Compound, Symmetry, Case, Theory, Result
GaTe, R-3m, "sheet, 2 layers", rVV10, cleavage energy 0.33 J/m²
Zr2TiSiO8, Cmm2, "Hf substituting for Zr (site 1 of 2), 1 in 8", HSE06, calculated widest DOS gap near the Fermi level E_F 3.874 eV; calculated gap between the highest occupied and lowest unoccupied levels 3.874 eV